crystal & space group & system & method & remark & ⁶⁷Zn isotropic hyperfine interaction A_iso [MHz] & b(⁶⁷Zn) (hyperfine convention A∥ = a + 2b) [MHz] \\
\hline
wurtzite ZnO & - & N_O–V_Zn, charge -2, spin 1/2, about Cs symmetry, nucleus: Zn with 1 N at 1.91 Å and 3 O at 1.96 to 2.03 Å, 1.91 Å from the atom with the most spin & HSE06 & the isotropic part lacks core polarization & -31.1 & 2.75 \\
InGaZnO4 & P2/m & F_O–Li_Zn, Ga and Zn ordered in rows, charge +2, spin 1, on the O site with 3 In and 1 Zn at a mean 2.12 Å, about C1 symmetry, nucleus: Zn with 4 O at 1.93 to 1.99 Å, 2.55 Å from the atom with the most spin & PBEsol on HSE06 geometries & the isotropic part lacks core polarization & -6.11 & 1.79 \\